Calculated properties

| compound | space group | theory | result |
|---|---|---|---|
| In₂CuNi₅ | Pbam, #55 | r2SCAN meta-GGA | n(Ni 3d) per atom summed over filled states 8.9; centre of gravity of the occupied Ni 3d states with respect to the Fermi energy -1.53 eV; n(Cu 3d) per atom summed over filled states 9.7; centre of gravity of the occupied Cu 3d states with respect to the Fermi energy -3.01 eV; n(In 5s) per atom summed over filled states 1.3; centre of gravity of the occupied In 5s states with respect to the Fermi energy -6.58 eV |
| Zn₄FeTi | F4̄3m, #216 | r2SCAN meta-GGA | n(Ti 3d) per atom summed over filled states 3.2; centre of gravity of the occupied Ti 3d states with respect to the Fermi energy -1.65 eV; n(Fe 3d) per atom summed over filled states 6.8; centre of gravity of the occupied Fe 3d states with respect to the Fermi energy -2.77 eV; n(Zn 3d) per atom summed over filled states 10; centre of gravity of the occupied Zn 3d states with respect to the Fermi energy -8.03 eV |
| LaCu5Ga2 | Immm | r2SCAN meta-GGA | n(La 5d) per atom summed over filled states 2.3; centre of gravity of the occupied La 5d states with respect to the Fermi energy -2.36 eV; n(La 4f) per atom summed over filled states 0.2; centre of gravity of the occupied La 4f states with respect to the Fermi energy -1.82 eV; n(Cu 3d) per atom summed over filled states 9.7; centre of gravity of the occupied Cu 3d states with respect to the Fermi energy -3.09 eV |
| Cu₂CeTlCl₈ | Cmmm, #65 | r2SCAN+U | n(Cu 3d) per atom summed over filled states 9.5; mean energy of the filled copper 3d states measured from the valence band edge -1.42 eV; n(Cl 3p) per atom summed over filled states 5.4; mean energy of the filled chlorine 3p states measured from the valence band edge -2.45 eV |
| La₂(HPO₃)₃·H₂O | C2/c, #15 | r2SCAN meta-GGA | n(P 3p) per atom summed over filled states 1.4; mean energy of the filled phosphorus 3p states measured from the valence band edge -4.84 eV; n(O 2p) per atom summed over filled states 4.9; mean energy of the filled oxygen 2p states measured from the valence band edge -2.34 eV |
| La₂SrSe₄ | Cmcm, #63 | r2SCAN+rVV10 | n(La 5d) per atom summed over filled states 1.8; n(La 4f) per atom summed over filled states 0.2; mean energy of the filled lanthanum 4f states measured from the valence band edge -0.94 eV; n(Se 4p) per atom summed over filled states 4.9; mean energy of the filled selenium 4p states measured from the valence band edge -1.41 eV |
| Y2ZnGa3 | P3m1 | r2SCAN meta-GGA | n(Ga 4p) per atom summed over filled states 2.5; centre of gravity of the occupied Ga 4p states with respect to the Fermi energy -2.80 eV |
| BiPS₄ | P2₁/c, #14 | r2SCAN+rVV10 | n(Bi 6s) per atom summed over filled states 2.0; mean energy of the filled bismuth 6s states measured from the valence band edge -9.59 eV; n(Bi 6p) per atom summed over filled states 2.1; n(P 3p) per atom summed over filled states 2.8; n(S 3p) per atom summed over filled states 4.5; mean energy of the filled sulfur 3p states measured from the valence band edge -2.19 eV |
| Nb4RhPt3 | C2/m | r2SCAN meta-GGA | n(Nb 4d) per atom summed over filled states 4.2; centre of gravity of the occupied Nb 4d states with respect to the Fermi energy -2.51 eV; n(Rh 4d) per atom summed over filled states 8.2; centre of gravity of the occupied Rh 4d states with respect to the Fermi energy -2.97 eV; n(Pt 5d) per atom summed over filled states 8.8; centre of gravity of the occupied Pt 5d states with respect to the Fermi energy -4.17 eV |
| Ta₂La₂O₇F₂ | C2/m, #12 | r2SCAN meta-GGA | n(La 5d) per atom summed over filled states 1.0; mean energy of the filled lanthanum 5d states measured from the valence band edge -2.98 eV; n(La 4f) per atom summed over filled states 0.2; mean energy of the filled lanthanum 4f states measured from the valence band edge -2.08 eV; n(Ta 5d) per atom summed over filled states 2.3; mean energy of the filled tantalum 5d states measured from the valence band edge -3.65 eV |
| InPtRu₂Sc₄ | R3̄m, #166 | r2SCAN meta-GGA | n(In 5s) per atom summed over filled states 1.2; centre of gravity of the occupied In 5s states with respect to the Fermi energy -6.44 eV; n(In 5p) per atom summed over filled states 2.6; centre of gravity of the occupied In 5p states with respect to the Fermi energy -2.51 eV |
| Sc₄NiCaO₈ | R3m, #160 | r2SCAN+U | n(Ni 3d) per atom summed over filled states 8.2; mean energy of the filled nickel 3d states measured from the valence band edge -2.29 eV; n(Sc 3d) per atom summed over filled states 1.2; mean energy of the filled scandium 3d states measured from the valence band edge -2.63 eV; n(O 2p) per atom summed over filled states 5.1; mean energy of the filled oxygen 2p states measured from the valence band edge -2.11 eV |
| Pt₂RhRuLa₈ | P2/m, #10 | r2SCAN meta-GGA | n(Rh 4d) per atom summed over filled states 8.3; centre of gravity of the occupied Rh 4d states with respect to the Fermi energy -2.84 eV; n(Pt 5d) per atom summed over filled states 8.8; centre of gravity of the occupied Pt 5d states with respect to the Fermi energy -3.89 eV |
| In₂Au₉La₃ | Immm, #71 | r2SCAN meta-GGA | n(La 5d) per atom summed over filled states 2.1; centre of gravity of the occupied La 5d states with respect to the Fermi energy -2.84 eV; n(La 4f) per atom summed over filled states 0.2; centre of gravity of the occupied La 4f states with respect to the Fermi energy -2.19 eV; n(Au 5d) per atom summed over filled states 9.6; centre of gravity of the occupied Au 5d states with respect to the Fermi energy -4.67 eV |
| Co₂SrSbN | Cmcm, #63 | r2SCAN meta-GGA | n(N 2p) per atom summed over filled states 4.3; centre of gravity of the occupied N 2p states with respect to the Fermi energy -4.66 eV |
| VInCuO₅ | P2₁/c, #14 | r2SCAN+U | n(V 3d) per atom summed over filled states 2.9; mean energy of the filled vanadium 3d states measured from the valence band edge -3.59 eV; n(O 2p) per atom summed over filled states 4.9; mean energy of the filled oxygen 2p states measured from the valence band edge -2.72 eV |